gaseous Ru(C10H18N2P)2(nbd) (C10H18N2P has SMILES CC(C)(C)c1n[n-]c(C(C)(C)C)p1), from the crystal with space group P-1, 2 formula units per primitive cell, an ordered model of a disordered crystal; rev-vdW-DF2; dipole moment: 3.47 D; mean Ru-N bond length: 2.099 Å; mean Ru-C bond length: 2.135 Å
gaseous NBr2, name: nitrogen dibromide; ωB97M-V without VV10//ωB97X-D3(BJ); dipole moment: 0.94 D
gaseous Zr(C17H33N2Si2)(Me) (C17H33N2Si2 has SMILES CC(C)(C)[N-][Si](C)(C)c1ccc[c-]1[Si](C)(C)[N-]C(C)(C)C), from the crystal with space group P21/c, 4 formula units per primitive cell; rev-vdW-DF2; dipole moment: 1.32 D; mean Zr-N bond length: 2.113 Å; mean Zr-C bond length: 2.472 Å
gaseous [AlH2(OMe)]2; PBE0-D3(BJ); dipole moment: 0.02 D; HOMO energy: -7.67 eV; calculated HOMO-LUMO gap: 7.08 eV; zero-point energy: 301.7 kJ/mol; standard entropy at 298 K: 398 J/(mol K); harmonic wavenumber of the strongest infrared band: 1904 cm-1
gaseous O2CH, name: the neutral radical of the formato ligand; ωB97M-V without VV10//ωB97X-D3(BJ); dipole moment: 1.89 D
gaseous AgS, name: silver monosulfide; ωB97M-V without VV10//ωB97X-D3(BJ); dipole moment: 5.04 D
gaseous InI3, the monomer of In2I6, from the crystal with space group P21/c, 2 formula units per primitive cell, hypothetical packing copied from the Ga analogue; rev-vdW-DF2; dipole moment: 0.01 D; lowest harmonic wavenumber: 43 cm-1
single gas-phase pair of neutral Li and Cu atoms, lowest-lying state found, taken as positive with the positive pole at Cu; scalar-relativistic r²SCAN; dipole moment (0.7 Å apart): -5.40 D; dipole moment (0.8 Å apart): -5.09 D; dipole moment (0.9 Å apart): -4.48 D; dipole moment (1 Å apart): -4.01 D; dipole moment (1.1 Å apart): -3.73 D; dipole moment (1.2 Å apart): -3.60 D